HfNi2As2 in P-3m1, (11-20) surface, 5.9 Å film; vdW-DF-C09 (remark: doubtful: it includes the strain energy of another functional's geometry); surface energy 1.69 J/m²
hexagonal Hf3Co2Zn3 in P-62m; PBEsol+DMFT; largest lasting moment of a d shell in the paramagnet 0.071 μB; largest instantaneous moment of a d shell 1.396 μB; mass enhancement of the quasiparticles 1.097
cubic CrMnCoSi in F-43m, neutral vacancy on the chromium sublattice, 32-atom cell, from the pure elements; PBEsol (remark: doubtful); defect formation energy 1.06 eV
rhombohedral Ag3TeSe3Br in R3m, substitutional antimony on the selenium site, 1 in 12; HSE06 (remark: doubtful: it includes the strain energy of another functional's geometry); substitution energy 1.08 eV
monoclinic Pt2Au3Ag2(100) surface in C2/m, 9.5 Å film; optB88-vdW; density of states within about 0.2 eV of the Fermi level 0.520 states/eV per atom
orthorhombic Ti5TaCo6(010) surface in Cmmm, 18.8 Å film; r2SCAN (remark: doubtful); work function 4.17 eV
triclinic ordered MgAs0.5P3.5 in P1; PET-OMat-S (machine-learned potential); volume 20.4 Å³ per atom
SrReO3 in C2/m; PBEsol; lowest optical phonon at the zone centre (negative if imaginary) 86.83 cm⁻¹
tetragonal ordered Rb2S0.5Se0.5(101) surface in P4/mmm, 9.0 Å film; r2SCAN; surface energy 0.17 J/m²
orthorhombic ordered HgSe0.25Te0.75 in Pmn21, substitutional phosphorus on the selenium site, 1 in 4; HSE06; substitution energy 1.41 eV
trigonal Zr2TaSiC4 in P3m1; PET-MAD-S 1.6 (machine-learned potential) (remark: without LO-TO splitting); top optical phonon 792 cm⁻¹
Co3Al in Fm-3m, (110) surface, 4.0 Å film; r2SCAN; theoretical band gap 0.00 eV
tetragonal Zr5ScSn2 in I4/mmm; HSE06 (remark: doubtful: it includes the strain energy of another functional's geometry); energy of formation -0.39 eV per atom
orthorhombic ordered In0.25Ga0.75P0.75Sb0.25 in Pmm2, neutral antisite antimony on the indium sublattice, 32-atom cell, from the pure elements; PET-OMAD-S (machine-learned potential); defect formation energy 1.27 eV
orthorhombic ordered Cu2Zn0.5Cd0.5GeSe4 in Amm2; PET-OMat-S (machine-learned potential); shear modulus (Hill average) 24.40 GPa; Young's modulus (Hill average) 64.10 GPa; highest zone-centre vibration of the computed cell 258.1 cm⁻¹; energy of mixing from Cu2ZnGeSe4 and Cu2CdGeSe4 in the Fmm2 structure 3.119 meV/atom; Poisson's ratio (Hill average) 0.313; longitudinal speed of sound in a polycrystal 4.076 km/s
Fe4PdPtB4 in P4/m; PBEsol; energy of mixing from Fe2PdB2 and Fe2PtB2 in the P4/mbm structure 0.981 meV/atom; Poisson's ratio (Hill average) 0.333; longitudinal speed of sound in a polycrystal 6.201 km/s; transverse speed of sound in a polycrystal 3.101 km/s; elastic Debye temperature 490.4 K